Simulation summary

With r²SCAN, we obtain for a neutral vacancy on the fluorine sublattice (VF) in rhombohedral Co1 F6 Ir1 (R-3) (32-atom supercell) an average DOS within approximately ±0.4 eV of the Fermi level of 0.500 states/eV per atom, a spin polarization P close to the Fermi level of -66.86 %, a net spin magnetization integrated over the cell of 15 μB and a largest atomic spin magnetic moment of 2.832 μB. Calculations on a substitutional cerium impurity at the niobium site (Ce<sub>Nb</sub>) (4-fold site) in gamma-Nb<sub>4</sub>N<sub>3</sub> (#139) (12.5% Ce doping) with MS-B86bl yield an average DOS within approximately ±0.4 eV of the Fermi level of 0.576 states/eV per atom. With HSE06, we obtain for a neutral Pd vacancy (site 1 of 7) in Pt3Pd13 (Amm2) (32-atom cell) an average DOS within approximately ±0.4 eV of the Fermi level of 1.168 states/eV per atom. Calculations on a neutral gallium self-interstitial (Ga<sub>i</sub>) in GaBa<sub>2</sub>Si<sub>3</sub> (#69) (24-site supercell) with LDA yield an average DOS within approximately ±0.4 eV of the Fermi level of 0.530 states/eV per atom.